{"compound": "HgZn3STe3", "space_group": "Amm2", "method": "TASK", "calculated max. energy gap near EF [eV]": 0.943, "calculated energy gap between occupied and unoccupied states [eV]": 0.943}
{"compound": "HfTa5C6", "space_group": "P4/mmm", "system": "Cl substituting for C (site 3 of 4), 1 in 24", "method": "r2SCAN meta-GGA", "a-axis length [angstrom]": 3.193, "lattice parameter c [angstrom]": 13.56, "avg. dopant–NN distance (6 neighbors) [angstrom]": 2.460, "atomic volume change ΔΩ/Ω0 [%]": 1.895}
{"compound": "Sn₂CuPdLa(100) slab", "space_group": "P4/nmm, #129", "system": "4.5 Å thin film", "method": "MACE-MPA-0 (machine-learned potential)", "γ_surf [J/m2]": 0.8}
{"compound": "GaAuNi₂(001) slab", "space_group": "Pmma, #51", "system": "12.3 Å thin film", "method": "HSE06 hybrid DFT", "calculated bandgap energy [eV]": 0.0}
{"compound": "SrCF", "space_group": "C2/m", "system": "(010) surface, 10.2 Å film", "method": "HSE06 hybrid DFT", "mean distance to the closest neighbouring atom [angstrom]": 2.026, "film thickness measured between the outermost atomic centers [angstrom]": 8.238, "minimum atomic pair distance r_min [angstrom]": 1.244}
{"compound": "FrAsH", "space_group": "C2/m", "system": "(010) surface, 5.7 Å film", "method": "DFT (PBEsol)", "γ_surf [J/m2]": 0.3}
{"compound": "Cu₄Pt(101) slab", "space_group": "I4/mmm, #139", "system": "10.8 Å thin film", "method": "HSE06 hybrid DFT", "vacuum work function [eV]": 4.6}
{"compound": "Au12AgZn3", "space_group": "P4/mmm", "system": "neutral Zn-on-Au antisite (site 5 of 5), 32-atom cell", "method": "DFT-LDA", "density of states N(E) averaged over approximately EF ± 0.4 eV [states/eV per atom]": 0.289}
{"compound": "Ca2PdH4", "space_group": "I4/mmm", "system": "(100) surface, 8.8 Å film", "method": "MGGAC", "remark": "doubtful", "vacuum work function [eV]": 3.6}
{"compound": "Ba2NiCu", "space_group": "R3m", "system": "(11-20) surface, 4.3 Å film", "method": "r2SCAN+rVV10", "vacuum work function [eV]": 2.5}
{"compound": "Zn₆Ca₅Sr", "space_group": "C2/m, #12", "system": "neutral missing Ca atom (site 3 of 3), 36-atom cell, μi = μi(pure element)", "method": "DFT (PBEsol)", "E_f [eV]": 1.7}
{"compound": "BeCu2Br4", "space_group": "I-42m", "method": "PET-MAD-S 1.6 (machine-learned potential)", "cell volume per atom [Å³/atom]": 24}
{"compound": "Ba2SnSiGe2", "space_group": "Pc", "method": "HSE06 hybrid DFT", "remark": "doubtful: it includes the strain energy of another functional's geometry", "enthalpy of formation [eV/atom]": -0.5}
{"compound": "Pd₂CaBa₃O₆", "space_group": "C2, #5", "method": "r2SCAN meta-GGA", "cell volume per atom [Å³/atom]": 16}
{"compound": "WP₂(100) slab", "space_group": "Cmc2₁, #36", "system": "4.7 Å thin film", "method": "r2SCAN meta-GGA", "vacuum work function [eV]": 4.6}
{"compound": "NaMoIn2F6", "space_group": "P4/mmm", "method": "N12", "net magnetization [μB per atom]": 0.3}
{"compound": "GaVHf", "system": "(100) film, around 9 Å in thickness, indices relative to the ordered structure's axes, outermost Ga exchanged for Al", "method": "HSE06 hybrid DFT", "calculated bandgap energy [eV]": 0.0}
{"compound": "IrSr₄O₆", "space_group": "R-3c, #167", "system": "Sn at the Ir position, 1 in every 4 substituted", "method": "r2SCAN meta-GGA", "net μ_spin per cell [μ_B]": 3, "maximum atom-resolved spin moment [μ_B]": 0.590}
{"compound": "Sc3SeTe2", "space_group": "C2/m", "method": "r2SCAN meta-GGA", "density of states N(E) averaged over approximately EF ± 0.4 eV [states/eV per atom]": 0.648}
{"compound": "Hf2Zn", "space_group": "I4/mmm", "system": "Zr substituting for Hf, 1 in 18", "method": "AM05", "density of states N(E) averaged over approximately EF ± 0.4 eV [states/eV per atom]": 0.743}
{"compound": "Cu₆NiCo₃", "space_group": "C2, #5", "method": "SevenNet-0 (machine-learned potential)", "bulk modulus B0 [GPa]": 159}
{"compound": "MgB₂C₂(001) slab", "space_group": "Pnnm, #58", "system": "6.9 Å thin film", "method": "HSE06 hybrid DFT", "calculated bandgap energy [eV]": 1.9}
{"compound": "SrBi2S6", "space_group": "P-31m", "method": "rVV10", "remark": "doubtful: it includes the strain energy of another functional's geometry", "enthalpy of formation [eV/atom]": -0.4}
{"compound": "Ni₂W", "system": "(110) film, ~11 Å thick ({111} of the parent cubic lattice), outermost Ni replaced by Pd", "method": "SOGGA", "density of states N(E) averaged over approximately EF ± 0.2 eV [states/eV per atom]": 0.706}